Calculated properties

r2SCAN+rVV10 predicts that Sc3Sb2Te (Immm) has an elastic stiffness constant C11 of 126 GPa, an elastic stiffness constant C12 of 22.8 GPa, an elastic stiffness constant C13 of 64.2 GPa, an elastic stiffness constant C22 of 173 GPa, an elastic stiffness constant C23 of 22.6 GPa and an elastic stiffness constant C33 of 125 GPa.

r2SCAN+rVV10 shifted to the HSE06 gap gives SrHfS3 (R-3) a refractive index at 589 nm (E ⊥ c) of 2.54 and a refractive index at 589 nm for light polarized along c of 2.51.